Calculated properties

HSE06 run on NaMgH3 (sodium magnesium hydride) [R-3], point defect Ca_{Na} finished: defect acceptor charge transition level (CTL) relative to E_V from the HSE06 hybrid functional = 4.91 eV